{"formula": "PtZnSn", "sg": "F-43m", "xc": "r2SCAN", "plasma frequency [eV]": 8.15, "Fermi velocity vF (rms) [×10⁵ m/s]": 11.7, "product of resistivity and mean free path [×10⁻¹⁶ Ω m²]": 8.80}